Simulation summary

Task: estimate the r²SCAN result for tantalum(III) nitride (#187) (structure type WC, uniaxial strain ⊥ (0001), laterally clamped) (remark: past the first instability in r2SCAN).
Answer: length of the most stretched Ta–N bond at 33% tensile strain 2.560 Å, length of the most stretched Ta–N bond at 36% tensile strain 2.592 Å and length of the most stretched Ta–N bond at 39% tensile strain 2.625 Å